crystal	space group	method	charge-current spin polarization P_j (majority spin positive) [%]	ħω_p (minimum over directions) [eV]	ħω_p (largest principal component) [eV]	resistivity–mean free path product [10⁻¹⁶ Ω m²]	ρ × λ (best axis) [10⁻¹⁶ Ω m²]	ρλ along the worst axis [10⁻¹⁶ Ω m²]
ScZrN	P-6m2	r²SCAN	0.00	1.36	2.48	35.3	29.6	57.7
tetragonal Co7Al3	P4/mmm	r²SCAN	47	3.36	4.51	12.8	10.1	27.4